{"compound": "LuSc5IrO12", "space_group": "P1", "method": "PBEsol", "net spin moment [Bohr magnetons per atom]": 0.16}
{"compound": "In4Al3P4As3", "space_group": "Cm", "system": "Se replacing As (site 2 of 3), 1 in 9", "method": "r2SCAN", "calculated widest gap in the density of states around E_F [eV]": 1.298, "calculated E_LUMO − E_HOMO [eV]": 0.000}
{"compound": "Co4Al5Si", "space_group": "C2/m", "method": "r2SCAN", "shortest interatomic distance [angstrom]": 2.283}
{"compound": "NbVGe2Sb2", "space_group": "P4mm", "method": "r2SCAN", "DOS within ~0.4 eV of E_F [states/eV per atom]": 0.272}